GGA-PBEsol gives the (110) surface of NiW in P4/mmm (5.6 Å film) a ⟨dNN⟩ of 2.547 angstrom, a slab thickness between the outermost nuclei of 3.645 angstrom and a minimum nearest-neighbour distance of 2.519 angstrom. PBE+D3(BJ) predicts that a 2D slab of tetragonal CO2Ti2 in I-4m2 (number of layers: 1) has a ⟨dNN⟩ of 1.878 angstrom, an out-of-plane distance between the outermost atoms of 4.205 angstrom and an a of 3.240 angstrom.